Simulation summary

Calculations on a surface O atom (bonded to Si, and to Hf of the adsorbate; 0.3 Å below the adsorbate-free surface's top heavy atom) beside the adsorbed product of the step O-HfCl3* + tBuOH → O-HfCl2(OtBu)* + HCl (earlier: HfCl4 binds at O-H and loses Cl as HCl) on α-cristobalite SiO2(101) slab with single (Q3) silanols at a coverage of 4.9 nm⁻² (coverage 0.61 per nm²) with PBEsol ΔSCF on r2SCAN+rVV10 geometries (remark: its lab check passed, but had no case like this; the product may have lower forms) yield an O 1s core ionization energy (relative to the vacuum level of the surface with no adsorbate, calibrated using one experimental peak) of 537.13 eV and an O 1s CLS relative to the substrate component of -0.81 eV.